Within DFT-PBEsol, MgCoF5 in C2/c (remark: not the ground state; doubtful) is found to have a theoretical largest eigenvalue gap in the neighborhood of the Fermi level of 0.633 eV.
Within r²SCAN+D3(BJ)-ATM, brannerite-type thorium titanate is found to have a theoretical VBM–CBM gap of 3.44 eV.